Simulation summary

DFT (LDA) run on rhombohedral LaCuO₃ finished: N(E) within ~0.4 eV of EF = 0.250 states/eV per atom
vdW-DF run on Co6Zn3Sn2Pb (Immm) finished: N(E) within ~0.4 eV of EF = 0.723 states/eV per atom, spin polarization P close to the Fermi level = 4.86 %, maximum local spin moment = 0.312 Bohr magnetons
DFT-HSE06 run on HfNb2Ti3N6 (P312), on the lattice of HfNb2Mo3N6 finished: N(E) within ~0.4 eV of EF = 0.393 states/eV per atom
vdW-DF-cx run on Mg₅ZrPd₃Zn₃ (Imm2) finished: N(E) within ~0.4 eV of EF = 0.434 states/eV per atom
DFT-r2SCAN run on BaRhCoAs₂ (F222) finished: N(E) within ~0.4 eV of EF = 0.742 states/eV per atom, highest Gamma-point phonon wavenumber of the calculated cell = 272.1 1/cm
DFT-r2SCAN run on Sc₄Si₃ (I-43d) finished: N(E) within ~0.4 eV of EF = 0.457 states/eV per atom, highest Gamma-point phonon wavenumber of the calculated cell = 339.0 1/cm
DFT (LDA) run on ZrTi₂SnS₈ (P2/m), (001) plane strained biaxially by +1.5% finished: N(E) within ~0.4 eV of EF = 0.190 states/eV per atom
DFT (LDA) run on Sc₃RuAg₂ (P4/mmm) finished: N(E) within ~0.4 eV of EF = 0.753 states/eV per atom
DFT-PBEsol run on Ba₆NaCd₂In₃ (Immm), under biaxial strain of +2% in the (010) plane, other dimensions fixed finished: N(E) within ~0.4 eV of EF = 0.821 states/eV per atom, E(ε) − E(0) = 4.748 meV atom⁻¹, avg. in-plane stress (+ = tension) = 0.941 GPa
HISS+SOC run on La₃Bi₆SbAs₂ (C2/m), (010) plane strained biaxially by -0.5% finished: N(E) within ~0.4 eV of EF = 0.496 states/eV per atom
DFT-PBEsol run on Ba₃Pd₃Zn₃AlSi₂ (Cm) finished: N(E) within ~0.4 eV of EF = 0.575 states/eV per atom
DFT-PBEsol run on Mn₃FeNi₂Al₆ (Cmmm) finished: N(E) within ~0.4 eV of EF = 0.530 states/eV per atom, spin polarization P close to the Fermi level = -27.06 %, GH = 93.82 GPa, modulus of elasticity (Hill average) = 235.1 GPa, highest Gamma-point phonon wavenumber of the calculated cell = 375.7 1/cm, maximum local spin moment = 2.214 Bohr magnetons
optB88-vdW run on Pd₂Ni₄ZnCd₅ (I4/mmm), at 6 gigapascals finished: N(E) within ~0.4 eV of EF = 0.423 states/eV per atom
DFT-HSE06 run on LaAg₃Al₂ (P6/mmm) finished: N(E) within ~0.4 eV of EF = 0.441 states/eV per atom
HISS run on InGeSb (P2₁3) finished: N(E) within ~0.4 eV of EF = 0.505 states/eV per atom
TASK run on Zr₃Se₂ (I4/mmm) finished: N(E) within ~0.4 eV of EF = 0.371 states/eV per atom
SG4 run on Ba₃Pt₃AlZn₂In₃ (Cm) finished: N(E) within ~0.4 eV of EF = 0.578 states/eV per atom
r2SCAN+D3(BJ)-ATM run on Y₆Zn₃AlGa₂ (Immm), under uniaxial strain of +3.6% in the [001] direction finished: N(E) within ~0.4 eV of EF = 0.570 states/eV per atom, E(ε) − E(0) = 10.10 meV atom⁻¹, uniaxial tensile stress (negative in compression) = 3.988 GPa
DFT-r2SCAN run on MnCo (Pmma) finished: N(E) within ~0.4 eV of EF = 0.766 states/eV per atom, spin polarization P close to the Fermi level = -30.85 %, maximum local spin moment = 3.715 Bohr magnetons
DFT-HSE06 run on TaNbCo4Al6 (I4/mmm), -1% biaxial strain in the (100) plane finished: N(E) within ~0.4 eV of EF = 0.310 states/eV per atom, E(ε) − E(0) = 2.840 meV atom⁻¹, avg. in-plane stress (+ = tension) = -3.474 GPa
vdW-DF3-opt1 run on ditantalum nitride (P-31m) finished: N(E) within ~0.4 eV of EF = 0.372 states/eV per atom
vdW-DF2 run on CaAuAgGe2 (F222) finished: N(E) within ~0.4 eV of EF = 0.376 states/eV per atom
DFT (LDA) run on tin (Fmmm) finished: N(E) within ~0.4 eV of EF = 0.522 states/eV per atom, highest Gamma-point phonon wavenumber of the calculated cell = 98.35 1/cm, Drude ħω_p (rms average over x, y and z) = 11.43 eV, ⟨ρλ⟩ (orientational average) = 6.051 10⁻¹⁶ Ω m²
DFT-PBEsol run on Li₄Rh₄PbSi₃ (I4mm) finished: N(E) within ~0.4 eV of EF = 0.235 states/eV per atom, GH = 23.99 GPa, modulus of elasticity (Hill average) = 63.47 GPa, elastic modulus C11 = 177.5 GPa, elastic modulus C12 = 14.70 GPa, elastic modulus C13 = 26.14 GPa
DFT-HSE06 run on L10 ZnPt (P4/mmm), in the unit cell of MnPt finished: N(E) within ~0.4 eV of EF = 0.208 states/eV per atom, highest Gamma-point phonon wavenumber of the calculated cell = 165.2 1/cm
DFT-r2SCAN run on Ti₂Fe₃S₄ (Cm) (remark: doubtful) finished: N(E) within ~0.4 eV of EF = 0.427 states/eV per atom, spin polarization P close to the Fermi level = -46.72 %, highest Gamma-point phonon wavenumber of the calculated cell = 377.3 1/cm, maximum local spin moment = 2.982 Bohr magnetons
DFT-r2SCAN run on Sc₆BCSn₂ (Fm-3m) finished: N(E) within ~0.4 eV of EF = 0.344 states/eV per atom, GH = 81.86 GPa, modulus of elasticity (Hill average) = 191.9 GPa, highest Gamma-point phonon wavenumber of the calculated cell = 559.1 1/cm, energy relative to the composition-weighted average of Sc₃BSn and Sc₃CSn in their Pm-3m forms = -7.338 meV atom⁻¹, Poisson's ratio νH in the Hill approximation = 0.172
optB86b-vdW run on AlB2-type hafnium diboride finished: N(E) within ~0.4 eV of EF = 0.098 states/eV per atom, Drude ħω_p (rms average over x, y and z) = 4.729 eV, free-carrier plasma energy in the ab plane = 4.793 eV, ωp ∥ c = 4.598 eV, ⟨ρλ⟩ (orientational average) = 21.50 10⁻¹⁶ Ω m², (ρλ)_ab = 21.00 10⁻¹⁶ Ω m²
DFT (LDA) run on BaZn (Pm-3m) finished: N(E) within ~0.4 eV of EF = 0.837 states/eV per atom, Drude ħω_p (rms average over x, y and z) = 5.907 eV, ⟨ρλ⟩ (orientational average) = 11.60 10⁻¹⁶ Ω m²
HISS run on Mo2Ge (P-31m) finished: N(E) within ~0.4 eV of EF = 0.365 states/eV per atom
DFT-PBEsol run on LuSc₃Zn₂In₂ (I4mm) finished: N(E) within ~0.4 eV of EF = 0.674 states/eV per atom, GH = 41.42 GPa, modulus of elasticity (Hill average) = 105.4 GPa, highest Gamma-point phonon wavenumber of the calculated cell = 240.2 1/cm, energy relative to the composition-weighted average of Sc₂ZnIn and Lu₂ZnIn in their P4/mmm forms = 3.668 meV atom⁻¹, Poisson's ratio νH in the Hill approximation = 0.273
DFT-r2SCAN run on Ta₂TiSi₃C₆ (P3m1), under +1.2% shear between [0001] and [11-20] finished: N(E) within ~0.4 eV of EF = 0.289 states/eV per atom, E(ε) − E(0) = 0.305 meV atom⁻¹, shear stress τ = 0.683 GPa